First-principles data

compound & space group & system & expt. & method & remark & static dielectric constant κ \\
\hline
ordered Na₁.₇₅Li₀.₂₅S & Pm, no. 6 & - & - & PBEsol & - & 11 \\
InKCl₃ & R3, no. 146 & -1% biaxial strain parallel to (0001) & - & PBEsol & - & 10 \\
PtPd₂Cs₂Se₄ & Fmmm, no. 69 & +1.5% biaxial strain parallel to (010) & - & PBEsol & doubtful & 11 \\
SnHgF₆ & R3̄, no. 148 & - & - & r2SCAN & - & 7 \\
2H delafossite silver aluminum oxide & - & - & - & PBEsol+D3(BJ) & - & 11 \\
ScGaIn2S6 & Pm & on the lattice of ScGaBi2S6 & - & r2SCAN & - & 11 \\
Cs2KRbAu2P2 & Pm & - & - & PBEsol & doubtful & 14 \\
GaSiO₃ & P3̄1m, no. 162 & +1.5% shear, axes [0001] and [112̄0] & - & r2SCAN+D4 & - & 8 \\
In2AlGaSe6 & P1 & at 6 GPa & - & r2SCAN & - & 11 \\
RbBeBr3 & Cmc21 & - & - & r2SCAN & - & 6 \\
barium metaniobate (BaNb₂O₆) & C2/m, no. 12 & - & BaNb2O6 (hexagonal): static permittivity = 42 (ceramic, at microwave frequencies) & PBEsol & - & 17 \\
Cu₂BeSiS₄ & I4̄2m, no. 121 & +3% biaxial (100) strain at constant perpendicular cell length & - & r2SCAN & - & 9 \\
ordered BeZnTe₁.₅S₀.₅ & Cm, no. 8 & - & - & PBEsol & - & 11 \\
IrRbS₂ & R3̄m, no. 166 & - & - & PBEsol & - & 11 \\
SrHN & I4mm, no. 107 & - & - & PBEsol & - & 14 \\
In₂ScLuN₄ & R3̄m, no. 166 & - & - & PBEsol & - & 42 \\